DFT results

Within harmonic transition-state theory on r2SCAN+rVV10//rev-vdW-DF2, breakdown of CHC already adsorbed on molybdenum (321) into CH* and adsorbed C (remark: the same calculation in rev-vdW-DF2 missed its lab check on barriers) is found to have a log10 of the forward rate constant in s⁻¹ (200 °C) of -1.7, a log10 of the forward rate constant in s⁻¹ (300 °C) of 0.9, a log10 of the forward rate constant in s⁻¹ (400 °C) of 2.8 and a log10 of the backward rate constant in s⁻¹ (300 °C, per site at unit coverages) of 2.7. Within harmonic transition-state theory on RPBE//rev-vdW-DF2, bond scission in adsorbed HCN yielding CN* + H* on the Si/Ti-terminated (131) plane of the C54 polymorph of TiSi2 (Miller indices for a < b < c) (remark: the surface itself rearranges) is found to have a log10 of the forward rate constant in s⁻¹ (200 °C) of 7.7, a log10 of the forward rate constant in s⁻¹ (300 °C) of 8.7 and a log10 of the forward rate constant in s⁻¹ (400 °C) of 9.5. SiH3Cl(ads) → SiH3(ads) + Cl(ads) on TiSi(210) (Si termination, b < c < a setting) was studied in harmonic transition-state theory on RPBE//rev-vdW-DF2, where its log10 of the forward rate constant in s⁻¹ (200 °C) equals 12.1, its log10 of the forward rate constant in s⁻¹ (300 °C) equals 12.2, its log10 of the forward rate constant in s⁻¹ (400 °C) equals 12.3, its log10 of the backward rate constant in s⁻¹ (300 °C, per site at unit coverages) equals 9.1 and its log10 of the reaction probability per collision from the gas (300 °C) equals -0.7. Within harmonic transition-state theory on r2SCAN+rVV10//rev-vdW-DF2, the reaction Al(N(CH3)2)2(CH3)* → Al(N(CH3)2)(CH3)* + N(CH3)2* on Al-terminated Al3Ta(110) (remark: the same calculation in rev-vdW-DF2 missed its lab check on barriers) is found to have a log10 of the forward rate constant in s⁻¹ (200 °C) of 3.5, a log10 of the forward rate constant in s⁻¹ (300 °C) of 5.2, a log10 of the forward rate constant in s⁻¹ (400 °C) of 6.4, a log10 of the backward rate constant in s⁻¹ (300 °C, per site at unit coverages) of 6.7 and a log10 of the reaction probability per collision from the gas (300 °C) of 0.0. the surface dissociation step CH3CH(CH2)CH3* + * → CH3C(CH2)CH3* + H* on Al/Ni-terminated NiAl(110) was studied in harmonic transition-state theory on rev-vdW-DF2 (remark: this method missed its lab check on barriers), where its log10 of the forward rate constant in s⁻¹ (200 °C) equals 7.2, its log10 of the forward rate constant in s⁻¹ (300 °C) equals 8.3, its log10 of the forward rate constant in s⁻¹ (400 °C) equals 9.0 and its log10 of the backward rate constant in s⁻¹ (300 °C, per site at unit coverages) equals 5.5. Within harmonic transition-state theory on r2SCAN+rVV10//rev-vdW-DF2, the reaction CHCHCCHCHC* + O* → CCHCHCCHC* + OH* on the Ru(10-11) surface (remark: the same calculation in rev-vdW-DF2 missed its lab check on barriers) is found to have a log10 of the forward rate constant in s⁻¹ (200 °C, per site at unit coverages) of -2.9, a log10 of the forward rate constant in s⁻¹ (300 °C, per site at unit coverages) of -0.1, a log10 of the forward rate constant in s⁻¹ (400 °C, per site at unit coverages) of 1.9 and a log10 of the backward rate constant in s⁻¹ (300 °C, per site at unit coverages) of -0.3. the reaction Mo(N(CH3)2)4* → Mo(CH3NCH2)(N(CH3)2)3* + H* on Si-terminated tetragonal MoSi2(112) was studied in harmonic transition-state theory on RPBE//rev-vdW-DF2 (remark: the reactant is unbound in this method, so this means little), where its log10 of the forward rate constant in s⁻¹ (200 °C) equals 1.1, its log10 of the forward rate constant in s⁻¹ (300 °C) equals 3.1 and its log10 of the forward rate constant in s⁻¹ (400 °C) equals 4.6. Rh(C2H5)Cl2* → Rh(C2H4)Cl2* + H* on Rh(111) was studied in harmonic transition-state theory on r2SCAN+rVV10//rev-vdW-DF2 (remark: the same calculation in rev-vdW-DF2 missed its lab check on barriers; the slab's lower magnetic state isn't used), where its log10 of the forward rate constant in s⁻¹ (200 °C) equals 7.9, its log10 of the forward rate constant in s⁻¹ (300 °C) equals 8.7, its log10 of the forward rate constant in s⁻¹ (400 °C) equals 9.4 and its log10 of the backward rate constant in s⁻¹ (300 °C, per site at unit coverages) equals 4.6. Within harmonic transition-state theory on optB88-vdW//rev-vdW-DF2, the decomposition PH2* → PH* + H* over Si-terminated PtSi(011), indexed with b < a < c (remark: the same calculation in rev-vdW-DF2 missed its lab check on barriers; the barrier may be too low, as DFT didn't follow the whole path) is found to have a log10 of the forward rate constant in s⁻¹ (200 °C) of 3.1, a log10 of the forward rate constant in s⁻¹ (300 °C) of 4.7, a log10 of the forward rate constant in s⁻¹ (400 °C) of 5.8 and a log10 of the backward rate constant in s⁻¹ (300 °C, per site at unit coverages) of 3.9. CH3C(O)2CHC(CH3)O* → acac* + O* on the Cu(111) surface (acac: acetylacetonate) was studied in harmonic transition-state theory on r2SCAN+rVV10//rev-vdW-DF2 (remark: the same calculation in rev-vdW-DF2 missed its lab check on barriers), where its log10 of the forward rate constant in s⁻¹ (200 °C) equals 10.2, its log10 of the forward rate constant in s⁻¹ (300 °C) equals 10.8, its log10 of the forward rate constant in s⁻¹ (400 °C) equals 11.2 and its log10 of the backward rate constant in s⁻¹ (300 °C, per site at unit coverages) equals 6.6. Within harmonic transition-state theory on RPBE//rev-vdW-DF2, the reaction CH3C(N)NCH(CH)CH2* → CH3C(N)N* + CH2CHCH* on Al/Co-terminated CoAl(110) is found to have a log10 of the forward rate constant in s⁻¹ (200 °C) of 7.7, a log10 of the forward rate constant in s⁻¹ (300 °C) of 8.7, a log10 of the forward rate constant in s⁻¹ (400 °C) of 9.4 and a log10 of the backward rate constant in s⁻¹ (300 °C, per site at unit coverages) of 2.6. Within harmonic transition-state theory on optB88-vdW//rev-vdW-DF2, the reaction Ir(CH2CHCH2)3* + O* → Ir(CH2CHCH2)2(CH2CHCH)* + OH* on the Ir(111) surface (remark: the same calculation in rev-vdW-DF2 missed its lab check on barriers) is found to have a log10 of the forward rate constant in s⁻¹ (200 °C, per site at unit coverages) of 4.4, a log10 of the forward rate constant in s⁻¹ (300 °C, per site at unit coverages) of 5.9, a log10 of the forward rate constant in s⁻¹ (400 °C, per site at unit coverages) of 7.0 and a log10 of the backward rate constant in s⁻¹ (300 °C, per site at unit coverages) of -12.7.